According to r2SCAN+U, BiMnF8 [C2/m] has a largest atomic magnetic moment of 3.15 μ_B, a magnetization of 0.00 T and a FM stabilisation energy against the most favourable competing order of -8.1 meV per magnetic atom.
According to r2SCAN+U, Rb2TiVF6 [C2/m] (remark: the magnetic order is undecided) has a largest atomic magnetic moment of 2.19 μ_B, a magnetization of 0.07 T and a FM stabilisation energy against the most favourable competing order of -122 meV per magnetic atom.